First-principles data

Q: What does r2SCAN give for SrYPt10 (Pmmm)?
A: The atomic volume is 18.4 Å3/atom.

Q: What does r2SCAN+rVV10 shifted to the HSE06 gap give for C12H14Cl2N2Zn (C2/c)?
A: The refractive index n (λ → ∞) is 1.75, the electronic dielectric constant is 3.08, the 589 nm refractive index is 1.79, the birefringence in the long-wavelength limit is 0.150, the optical anisotropy Δn (589 nm) is 0.167 and the Abbe number (ν_d) is 27.

Q: What does r2SCAN+rVV10 give for Ag2PdBr4 (Cmce)?
A: The electric field gradient V_zz at Ag is -3.45 ×10²¹ V/m² and the electric field gradient asymmetry η at the silver nucleus is 0.06.

Task: estimate the r2SCAN+SOC result for NaGaCl3 (P21/c).
Answer: VB spin splitting 0.00 meV, spin-splitting parameter α of the valence band 0.00 eV Å, spin-orbit-induced spin splitting in the conduction band 0.00 meV and spin-splitting parameter α of the conduction band 0.00 eV Å

Q: What does r2SCAN give for Sc5S6 (C2/m)?
A: The bulk elastic modulus is 87 GPa.

Q: What does r2SCAN give for ScAg6Al6 (Immm)?
A: The CIE L* is 83, the CIE 1976 a* coordinate is 2, the yellowness (b*) is 0.00 and the chroma (C*_ab) is 2.

Q: What does r2SCAN give for YPt6Cu6 (Immm)?
A: The number of electrons in occupied 4d states per Y atom is 2.0, the band center ε_4d − E_F of occupied Y states is -3.23 eV, the number of electrons in occupied 5d states per Pt atom is 9.2, the band center ε_5d − E_F of occupied Pt states is -3.01 eV, the number of electrons in occupied 3d states per Cu atom is 9.7 and the band center ε_3d − E_F of occupied Cu states is -2.69 eV.

Q: What does HSE06 give for magnesium cyanamide (R-3m)?
A: The computed E_g is 5.08 eV.